Relaxed structures from a DFT study of interstitial Mn at the Frank partial of interstitial type in Si (Fd-3m)

They can include metastable forms and reference structures, such as a clean host or a free molecule. Learned potentials proposed many of the starting structures, and made any amorphous part.

The defect in the dipole's cell (MnSi624, net moment 3 μB), relaxed in r2SCAN:
625
Lattice="20.0514 -20.3168 -0.0005 20.2121 20.3168 -0.0013 0 0 15.3992" pbc="T T T"
Si 25.358 -12.4 0.018
Si 18.65 -9.758 0.016
Si 14.118 -9.158 0.002
Si 20.897 -9.014 0.036
Si 14.131 -6.767 0.041
Si 18.799 9.019 0.038
Si 25.587 9.168 0.006
Si 21.049 9.767 0.018
Si 14.332 12.402 0.019
Si 25.37 -10.058 0.054
Si 27.655 -9.531 0.097
Si 27.647 -7.153 0.11
Si 20.916 -6.664 0.075
Si 29.912 -6.575 0.117
Si 23.194 -5.982 0.094
Si 16.365 -5.897 0.065
Si 23.231 -3.607 0.132
Si 16.377 -3.518 0.115
Si 11.796 -2.807 0.118
Si 18.654 -2.741 0.124
Si 21.036 2.744 0.125
Si 27.9 2.805 0.126
Si 23.317 3.517 0.118
Si 16.453 3.605 0.137
Si 23.34 5.9 0.069
Si 16.497 5.981 0.098
Si 9.779 6.559 0.129
Si 18.777 6.668 0.077
Si 25.581 6.769 0.052
Si 12.043 7.141 0.116
Si 12.038 9.523 0.098
Si 14.321 10.058 0.056
Si 29.922 -4.185 0.154
Si 25.515 -2.907 0.157
Si 18.703 -0.369 0.187
Si 20.978 0.371 0.185
Si 14.166 2.895 0.165
Si 9.759 4.163 0.175
Si 25.493 -0.485 0.265
Si 14.173 0.475 0.278
Si 11.912 -0.293 0.424
Si 27.746 0.274 0.39
Si 8.296 -1.338 1.472
Si 31.321 1.361 1.462
Si 6.008 -1.136 1.597
Si 33.621 1.174 1.63
Si 35.819 -1.933 1.743
Si 33.706 -1.091 1.674
Si 5.95 1.125 1.655
Si 3.84 1.954 1.74
Si 37.806 1.981 1.735
Si 22.08 18.347 1.734
Si 19.74 -19.148 1.753
Si 17.565 -15.994 1.836
Si 6.382 -4.766 1.84
Si 8.5 -3.633 1.84
Si 31.248 3.716 1.834
Si 33.362 4.806 1.82
Si 22.126 16.005 1.835
Si 19.932 19.157 1.753
Si 24.119 -16.064 1.869
Si 19.759 -15.206 1.855
Si 26.443 -13.255 1.943
Si 13.102 -13.184 1.858
Si 19.754 -12.876 1.897
Si 15.281 -12.218 1.884
Si 21.988 -12.153 1.918
Si 15.279 -9.862 1.923
Si 10.81 -9.557 1.888
Si 17.506 -9.015 1.944
Si 10.853 -7.182 1.885
Si 33.32 -4.727 1.892
Si 35.614 -4.237 1.867
Si 6.363 4.737 1.897
Si 28.836 7.239 1.867
Si 22.198 9.025 1.945
Si 28.883 9.614 1.882
Si 24.427 9.882 1.924
Si 17.702 12.156 1.918
Si 24.432 12.241 1.886
Si 19.937 12.882 1.897
Si 26.612 13.226 1.865
Si 13.245 13.262 1.941
Si 19.931 15.214 1.854
Si 28.739 -10.445 2.027
Si 22.003 -9.82 1.959
Si 24.277 -9.201 1.982
Si 30.996 -7.498 2.033
Si 24.289 -6.843 2.016
Si 17.516 -6.654 1.986
Si 26.567 -6.237 2.039
Si 12.976 -6.022 1.969
Si 19.776 -5.886 2.004
Si 12.964 -3.588 2.033
Si 19.804 -3.523 2.045
Si 15.225 -2.733 2.048
Si 24.471 2.725 2.048
Si 19.885 3.526 2.046
Si 19.92 5.89 2.005
Si 26.742 6.015 1.984
Si 13.11 6.207 2.045
Si 22.185 6.662 1.987
Si 15.39 6.828 2.019
Si 8.695 7.493 2.039
Si 15.409 9.192 1.984
Si 17.685 9.819 1.959
Si 10.954 10.44 2.026
Si 26.588 -3.844 2.07
Si 28.861 -3.217 2.103
Si 22.089 -2.801 2.062
Si 22.112 -0.423 2.117
Si 17.567 0.422 2.121
Si 17.596 2.798 2.065
Si 10.793 3.156 2.135
Si 26.741 3.562 2.053
Si 13.071 3.8 2.081
Si 15.301 -0.338 2.175
Si 24.376 0.324 2.172
Si 28.745 -0.809 2.347
Si 10.875 0.719 2.424
Si 30.768 -0.048 3.247
Si 8.823 -0.069 3.334
Si 5.03 -1.926 3.544
Si 32.524 -1.583 3.603
Si 2.875 -1.16 3.648
Si 36.796 1.176 3.648
Si 7.151 1.595 3.575
Si 34.642 1.96 3.554
Mn 30.21 2.241 3.64
Si 20.755 -18.344 3.682
Si 36.827 -1.138 3.666
Si 2.84 1.153 3.664
Si 18.915 18.356 3.682
Si 20.834 -16.003 3.776
Si 23.05 -15.266 3.797
Si 16.479 -15.222 3.77
Si 23.079 -12.953 3.841
Si 16.436 -12.901 3.81
Si 18.647 -12.101 3.827
Si 11.984 -10.162 3.816
Si 9.706 -6.534 3.802
Si 5.178 -4.215 3.756
Si 9.725 -4.145 3.788
Si 32.235 -3.875 3.815
Si 7.446 3.879 3.819
Si 34.522 4.248 3.759
Si 30.123 4.495 3.823
Si 30.051 6.789 3.798
Si 32.203 7.816 3.796
Si 27.74 10.255 3.816
Si 21.05 12.108 3.825
Si 27.784 12.619 3.794
Si 23.263 12.916 3.807
Si 16.61 12.962 3.839
Si 23.223 15.239 3.765
Si 16.635 15.278 3.795
Si 18.853 16.013 3.774
Si 25.359 -12.398 3.869
Si 25.37 -10.056 3.906
Si 18.645 -9.763 3.868
Si 27.656 -9.529 3.95
Si 14.14 -9.127 3.853
Si 20.891 -9.022 3.888
Si 14.142 -6.746 3.892
Si 20.906 -6.676 3.927
Si 23.18 -6.002 3.946
Si 16.374 -5.886 3.916
Si 23.337 5.9 3.914
Si 16.497 5.98 3.947
Si 18.777 6.668 3.926
Si 25.573 6.775 3.889
Si 18.799 9.019 3.887
Si 25.586 9.171 3.851
Si 12.038 9.523 3.948
Si 21.049 9.767 3.866
Si 14.321 10.058 3.906
Si 14.331 12.403 3.868
Si 27.648 -7.149 3.964
Si 29.912 -6.566 3.973
Si 29.922 -4.172 4.01
Si 23.21 -3.635 3.984
Si 16.382 -3.51 3.966
Si 25.486 -2.955 4.008
Si 11.796 -2.808 3.969
Si 18.658 -2.737 3.975
Si 18.707 -0.366 4.039
Si 20.981 0.373 4.036
Si 27.853 2.637 3.968
Si 21.038 2.745 3.974
Si 14.166 2.895 4.015
Si 23.319 3.518 3.964
Si 16.453 3.604 3.987
Si 9.758 4.163 4.025
Si 9.778 6.559 3.979
Si 12.042 7.141 3.966
Si 25.455 -0.561 4.121
Si 14.172 0.475 4.128
Si 27.7 0.17 4.236
Si 11.912 -0.293 4.274
Si 8.295 -1.338 5.321
Si 6.007 -1.136 5.447
Si 33.716 -1.094 5.531
Si 5.95 1.125 5.505
Si 33.716 1.17 5.477
Si 31.449 1.428 5.458
Si 19.741 -19.147 5.602
Si 35.826 -1.938 5.593
Si 3.84 1.954 5.59
Si 37.807 1.983 5.585
Si 22.081 18.347 5.582
Si 19.933 19.158 5.601
Si 24.119 -16.064 5.719
Si 17.568 -15.992 5.69
Si 19.762 -15.204 5.706
Si 13.106 -13.169 5.731
Si 19.757 -12.873 5.748
Si 15.285 -12.21 5.744
Si 10.813 -9.555 5.744
Si 10.854 -7.181 5.739
Si 6.382 -4.766 5.69
Si 33.321 -4.728 5.745
Si 35.617 -4.241 5.718
Si 8.5 -3.632 5.69
Si 31.244 3.739 5.746
Si 6.364 4.736 5.747
Si 33.351 4.83 5.702
Si 28.886 9.62 5.748
Si 24.432 12.241 5.735
Si 19.938 12.882 5.745
Si 26.611 13.226 5.715
Si 19.931 15.214 5.702
Si 22.126 16.005 5.684
Si 26.444 -13.256 5.793
Si 21.991 -12.148 5.769
Si 15.281 -9.856 5.779
Si 22.009 -9.814 5.81
Si 24.284 -9.191 5.834
Si 17.507 -9.011 5.798
Si 17.517 -6.651 5.838
Si 12.977 -6.021 5.821
Si 26.746 6.014 5.798
Si 22.185 6.662 5.833
Si 28.84 7.246 5.751
Si 22.198 9.025 5.793
Si 15.41 9.192 5.833
Si 17.685 9.819 5.808
Si 24.427 9.882 5.772
Si 17.702 12.156 5.767
Si 13.246 13.261 5.793
Si 28.74 -10.445 5.878
Si 30.996 -7.498 5.884
Si 24.3 -6.83 5.868
Si 26.582 -6.216 5.894
Si 19.777 -5.884 5.856
Si 26.612 -3.813 5.926
Si 12.964 -3.588 5.885
Si 19.805 -3.521 5.898
Si 22.09 -2.799 5.913
Si 15.225 -2.732 5.899
Si 24.475 2.726 5.891
Si 17.596 2.798 5.915
Si 19.885 3.526 5.895
Si 26.746 3.556 5.86
Si 13.072 3.8 5.931
Si 19.92 5.89 5.854
Si 13.11 6.207 5.894
Si 15.39 6.828 5.869
Si 8.696 7.493 5.889
Si 10.955 10.44 5.877
Si 28.893 -3.171 5.977
Si 22.114 -0.421 5.97
Si 15.301 -0.338 6.025
Si 24.379 0.327 6.017
Si 17.567 0.422 5.971
Si 10.793 3.156 5.984
Si 28.799 -0.742 6.244
Si 10.874 0.719 6.274
Si 8.822 -0.069 7.184
Si 30.827 0.078 7.214
Si 5.029 -1.927 7.395
Si 32.518 -1.575 7.448
Si 7.149 1.595 7.426
Si 34.675 1.959 7.426
Si 20.754 -18.344 7.532
Si 2.873 -1.161 7.498
Si 36.835 -1.139 7.516
Si 2.84 1.152 7.514
Si 36.82 1.175 7.51
Si 18.921 18.354 7.531
Si 20.835 -16.002 7.627
Si 23.051 -15.266 7.647
Si 16.487 -15.219 7.626
Si 5.178 -4.216 7.606
Si 9.724 -4.143 7.639
Si 29.952 4.198 7.649
Si 34.534 4.249 7.619
Si 27.781 12.625 7.648
Si 23.223 15.238 7.615
Si 16.638 15.275 7.645
Si 18.855 16.011 7.624
Si 23.081 -12.953 7.691
Si 16.443 -12.897 7.664
Si 25.36 -12.397 7.719
Si 18.653 -12.095 7.679
Si 11.957 -10.216 7.67
Si 18.653 -9.755 7.719
Si 14.118 -9.155 7.706
Si 20.9 -9.01 7.738
Si 14.132 -6.765 7.743
Si 9.705 -6.532 7.654
Si 32.238 -3.867 7.665
Si 7.447 3.879 7.668
Si 29.989 6.583 7.662
Si 25.583 6.768 7.724
Si 32.127 7.739 7.652
Si 18.8 9.02 7.736
Si 25.588 9.167 7.695
Si 21.049 9.767 7.715
Si 27.736 10.264 7.672
Si 21.05 12.108 7.674
Si 14.333 12.402 7.718
Si 23.263 12.916 7.656
Si 16.612 12.96 7.689
Si 25.373 -10.055 7.756
Si 27.657 -9.527 7.8
Si 27.651 -7.146 7.815
Si 20.92 -6.66 7.777
Si 29.916 -6.566 7.826
Si 23.198 -5.976 7.796
Si 16.366 -5.896 7.767
Si 23.238 -3.601 7.834
Si 16.377 -3.517 7.817
Si 11.796 -2.807 7.82
Si 18.654 -2.74 7.826
Si 21.038 2.745 7.823
Si 27.901 2.815 7.812
Si 23.32 3.518 7.808
Si 16.453 3.605 7.837
Si 23.341 5.901 7.758
Si 16.497 5.981 7.797
Si 9.779 6.559 7.829
Si 18.778 6.668 7.775
Si 12.043 7.141 7.816
Si 12.038 9.523 7.799
Si 14.322 10.057 7.756
Si 29.929 -4.171 7.867
Si 25.525 -2.895 7.859
Si 18.704 -0.368 7.889
Si 20.978 0.372 7.887
Si 14.166 2.895 7.865
Si 9.759 4.163 7.875
Si 25.515 -0.474 7.969
Si 14.172 0.475 7.977
Si 11.911 -0.293 8.124
Si 27.78 0.29 8.102
Si 8.294 -1.337 9.172
Si 31.377 1.361 9.183
Si 6.007 -1.136 9.297
Si 33.667 1.156 9.308
Si 35.836 -1.942 9.442
Si 33.728 -1.106 9.372
Si 5.948 1.125 9.356
Si 3.837 1.953 9.441
Si 37.821 1.983 9.445
Si 22.08 18.345 9.433
Si 19.751 -19.149 9.458
Si 17.574 -15.992 9.543
Si 6.381 -4.764 9.542
Si 8.499 -3.632 9.54
Si 31.185 3.661 9.538
Si 33.307 4.793 9.54
Si 22.127 16.003 9.535
Si 19.933 19.156 9.453
Si 24.122 -16.065 9.568
Si 19.766 -15.202 9.558
Si 26.445 -13.255 9.642
Si 13.084 -13.198 9.571
Si 19.761 -12.871 9.599
Si 15.268 -12.225 9.589
Si 21.994 -12.145 9.619
Si 15.274 -9.868 9.626
Si 10.807 -9.564 9.593
Si 17.502 -9.016 9.646
Si 10.853 -7.187 9.589
Si 33.324 -4.727 9.594
Si 35.619 -4.243 9.568
Si 6.366 4.737 9.596
Si 28.837 7.229 9.593
Si 22.199 9.025 9.643
Si 28.884 9.605 9.594
Si 24.429 9.878 9.619
Si 17.703 12.155 9.617
Si 24.432 12.238 9.584
Si 19.938 12.881 9.596
Si 26.61 13.227 9.568
Si 13.248 13.262 9.642
Si 19.932 15.213 9.553
Si 28.741 -10.445 9.727
Si 22.012 -9.811 9.66
Si 24.287 -9.186 9.683
Si 30.999 -7.498 9.735
Si 24.305 -6.823 9.717
Si 17.516 -6.655 9.687
Si 26.586 -6.207 9.741
Si 12.974 -6.026 9.671
Si 19.778 -5.883 9.705
Si 12.963 -3.59 9.735
Si 19.808 -3.52 9.746
Si 15.223 -2.734 9.748
Si 24.471 2.741 9.744
Si 19.886 3.527 9.745
Si 26.734 3.602 9.728
Si 19.922 5.891 9.702
Si 26.726 6.041 9.666
Si 13.111 6.206 9.744
Si 22.188 6.662 9.681
Si 15.39 6.828 9.719
Si 8.696 7.493 9.739
Si 15.41 9.192 9.683
Si 17.686 9.819 9.659
Si 10.956 10.44 9.727
Si 26.619 -3.799 9.775
Si 28.897 -3.156 9.824
Si 22.096 -2.792 9.762
Si 22.121 -0.415 9.817
Si 17.565 0.422 9.821
Si 17.596 2.798 9.765
Si 10.793 3.156 9.834
Si 13.072 3.8 9.78
Si 15.3 -0.339 9.875
Si 24.388 0.345 9.866
Si 28.811 -0.716 10.107
Si 10.874 0.719 10.124
Si 8.823 -0.068 11.033
Si 30.852 0.084 11.037
Si 5.029 -1.925 11.245
Si 32.525 -1.579 11.29
Si 2.873 -1.16 11.349
Si 7.15 1.595 11.274
Si 34.645 1.945 11.257
Si 20.755 -18.344 11.389
Si 36.832 -1.141 11.369
Si 2.84 1.152 11.368
Si 36.799 1.173 11.351
Si 18.919 18.354 11.384
Si 20.843 -16.003 11.475
Si 23.057 -15.265 11.496
Si 16.47 -15.225 11.468
Si 23.083 -12.952 11.54
Si 16.435 -12.903 11.509
Si 18.647 -12.098 11.526
Si 11.955 -10.224 11.517
Si 9.703 -6.535 11.503
Si 5.176 -4.213 11.456
Si 9.723 -4.146 11.488
Si 32.242 -3.868 11.516
Si 7.447 3.879 11.518
Si 29.966 4.174 11.486
Si 34.511 4.237 11.453
Si 29.99 6.565 11.501
Si 32.123 7.729 11.496
Si 27.739 10.254 11.521
Si 21.05 12.107 11.525
Si 27.782 12.618 11.497
Si 23.264 12.913 11.506
Si 16.612 12.96 11.54
Si 23.223 15.236 11.465
Si 16.637 15.274 11.496
Si 18.854 16.011 11.474
Si 25.361 -12.396 11.568
Si 25.374 -10.053 11.605
Si 18.65 -9.758 11.567
Si 27.658 -9.525 11.648
Si 14.116 -9.16 11.553
Si 20.898 -9.012 11.587
Si 14.131 -6.768 11.591
Si 20.919 -6.661 11.626
Si 23.198 -5.975 11.645
Si 16.365 -5.897 11.615
Si 23.334 5.906 11.614
Si 16.499 5.98 11.647
Si 18.78 6.668 11.626
Si 25.569 6.78 11.59
Si 18.8 9.019 11.587
Si 25.583 9.174 11.552
Si 12.039 9.521 11.647
Si 21.05 9.765 11.566
Si 14.322 10.058 11.606
Si 14.333 12.403 11.569
Si 27.652 -7.143 11.662
Si 29.915 -6.561 11.672
Si 29.931 -4.165 11.713
Si 23.238 -3.6 11.683
Si 16.378 -3.518 11.665
Si 25.524 -2.892 11.708
Si 11.795 -2.809 11.669
Si 18.655 -2.739 11.674
Si 18.705 -0.367 11.737
Si 20.98 0.374 11.734
Si 21.038 2.747 11.674
Si 27.898 2.821 11.664
Si 14.166 2.895 11.715
Si 23.32 3.524 11.664
Si 16.453 3.605 11.687
Si 9.759 4.162 11.725
Si 9.779 6.558 11.679
Si 12.043 7.14 11.665
Si 25.511 -0.47 11.818
Si 14.171 0.474 11.827
Si 11.911 -0.293 11.974
Si 27.77 0.3 11.952
Si 8.295 -1.337 13.021
Si 31.378 1.366 13.011
Si 6.007 -1.135 13.147
Si 33.717 -1.105 13.225
Si 5.952 1.125 13.206
Si 33.664 1.157 13.161
Si 19.733 -19.149 13.307
Si 35.827 -1.941 13.295
Si 3.842 1.954 13.291
Si 37.796 1.98 13.293
Si 22.08 18.346 13.284
Si 19.932 19.157 13.304
Si 24.121 -16.065 13.419
Si 17.575 -15.994 13.379
Si 19.767 -15.204 13.4
Si 13.084 -13.199 13.415
Si 19.759 -12.873 13.445
Si 15.268 -12.226 13.436
Si 10.808 -9.567 13.441
Si 10.853 -7.189 13.437
Si 6.38 -4.763 13.389
Si 33.321 -4.725 13.448
Si 35.617 -4.243 13.418
Si 8.499 -3.631 13.389
Si 31.191 3.66 13.385
Si 6.365 4.736 13.447
Si 33.31 4.793 13.385
Si 28.844 7.211 13.439
Si 28.889 9.593 13.442
Si 24.431 12.239 13.437
Si 19.938 12.881 13.446
Si 26.608 13.229 13.414
Si 19.931 15.213 13.403
Si 22.126 16.004 13.384
Si 26.444 -13.256 13.492
Si 21.992 -12.147 13.467
Si 15.273 -9.869 13.474
Si 22.011 -9.812 13.508
Si 24.285 -9.188 13.531
Si 17.502 -9.017 13.494
Si 17.515 -6.656 13.535
Si 12.974 -6.027 13.519
Si 26.727 6.037 13.52
Si 22.187 6.662 13.539
Si 22.198 9.025 13.496
Si 15.41 9.192 13.533
Si 17.686 9.819 13.509
Si 24.427 9.879 13.476
Si 17.703 12.155 13.468
Si 13.246 13.263 13.493
Si 28.74 -10.446 13.576
Si 30.998 -7.502 13.58
Si 24.303 -6.826 13.566
Si 26.583 -6.211 13.589
Si 19.777 -5.885 13.553
Si 26.615 -3.804 13.622
Si 12.963 -3.591 13.583
Si 19.806 -3.521 13.594
Si 22.093 -2.794 13.61
Si 15.223 -2.735 13.597
Si 24.472 2.739 13.598
Si 17.596 2.798 13.614
Si 19.885 3.526 13.596
Si 26.737 3.598 13.586
Si 13.072 3.8 13.63
Si 19.921 5.89 13.556
Si 13.11 6.207 13.594
Si 15.39 6.828 13.569
Si 8.696 7.492 13.588
Si 10.955 10.438 13.574
Si 28.893 -3.162 13.669
Si 22.115 -0.417 13.665
Si 15.3 -0.34 13.724
Si 24.379 0.342 13.715
Si 17.566 0.421 13.67
Si 10.793 3.156 13.684
Si 28.794 -0.722 13.943
Si 10.875 0.72 13.973
Si 8.824 -0.069 14.883
Si 30.826 0.097 14.862
Si 5.03 -1.926 15.095
Si 32.504 -1.567 15.143
Si 7.152 1.595 15.125
Si 34.623 1.948 15.121
Si 20.754 -18.345 15.232
Si 2.874 -1.161 15.198
Si 36.829 -1.14 15.218
Si 2.84 1.152 15.214
Si 36.782 1.173 15.209
Si 18.917 18.355 15.234
Si 20.834 -16.003 15.324
Si 23.05 -15.267 15.346
Si 16.491 -15.222 15.307
Si 9.704 -6.531 15.35
Si 5.177 -4.215 15.306
Si 9.724 -4.143 15.336
Si 29.976 4.157 15.344
Si 34.54 4.244 15.284
Si 32.129 7.731 15.342
Si 27.782 12.624 15.341
Si 23.223 15.239 15.315
Si 16.636 15.277 15.347
Si 18.854 16.012 15.324
Si 23.079 -12.954 15.389
Si 16.44 -12.9 15.354
Si 18.651 -12.098 15.373
Si 11.957 -10.222 15.366
Si 32.231 -3.862 15.368
Si 7.447 3.88 15.369
Si 30.001 6.556 15.351
Si 27.737 10.262 15.36
Si 21.05 12.108 15.375
Si 23.262 12.916 15.357
Si 16.611 12.962 15.39
